| Crystal | Case | Method | Shortest carbon–cobalt distance, from the molecule to the surface [Å] | Shortest ruthenium–cobalt distance, from the molecule to the surface [Å] | Shortest oxygen–cobalt distance, from the molecule to the surface [Å] | Maximum Ru-C bond elongation upon adsorption [%] | net molecular charge in the adsorbed state (Bader partitioning) [e] |
|---|---|---|---|---|---|---|---|
| bare Co(0001) surface | tricarbonyl(2,3-dimethylbutadiene)ruthenium adsorbed, 0.84 nm² cell | r2SCAN+rVV10 | 1.86 | 2.58 | 2.15 | 13 | -1.45 |